Simulation summary

When the triclinic PdBiSb(001) surface (P-1, triclinic) (film thickness 6.3 Å) is calculated with WC (remark: doubtful: it includes the strain energy of another functional's geometry), the surface energy γ is 0.4 J/m2.
When the trigonal ordered Cd0.5Zn0.5Se(11-20) surface (P3m1, trigonal) (film thickness 6.3 Å) is calculated with LDA, the surface energy γ is 0.4 J/m2.
When the rhombohedral ordered W0.25Mo0.75(0001) surface (R-3m, rhombohedral) (film thickness 3.6 Å) is calculated with MACE-MPA-0 (machine-learned potential), the surface energy γ is 3.1 J/m2.
We ran r²SCAN on the (110) surface of MgTiAgTl (F-43m) (9.6 Å film) and found that its surface energy γ is 0.9 J/m2.
We ran LDA on the (11-20) surface of Sn2SeTe (R-3m) (6.5 Å film) (remark: doubtful: it includes the strain energy of another functional's geometry) and found that its surface energy γ is 0.6 J/m2.
We ran BLYP on the orthorhombic Na2CdCl4(010) surface (Pbam, orthorhombic) (film thickness 17.7 Å) and found that its surface energy γ is 0.2 J/m2.
We ran MACE-MPA-0 (machine-learned potential) on the cubic CoCu2(111) surface (Fm-3m, cubic) (film thickness 6.4 Å) (remark: doubtful: the cells may differ in a second way, such as a distortion that only some of them made, so their differences needn't come from the stated change) and found that its surface energy γ is 0.8 J/m2.
We ran rVV10 on the orthorhombic LiFe2ZnAs2(110) surface (Pmma, orthorhombic) (film thickness 5.8 Å) (remark: doubtful: it includes the strain energy of another functional's geometry) and found that its surface energy γ is 1.3 J/m2.
We ran GGA-PBE on the tetragonal SrHfZn2(110) surface (P4/mmm, tetragonal) (film thickness 4.9 Å) and found that its surface energy γ is 0.8 J/m2.
When the CsCl-type ZrOs(110) surface (film thickness 7.0 Å) is calculated with r²SCAN, the surface energy γ is 2.6 J/m2.
We ran AM05 on the NaCl-type BaO(110) surface (film thickness 11.7 Å) and found that its surface energy γ is 0.8 J/m2.
When the orthorhombic FeCoB2(010) surface (Pmc2_1, orthorhombic) (film thickness 7.8 Å) is calculated with SevenNet-l3i5 (machine-learned potential), the surface energy γ is 2.7 J/m2.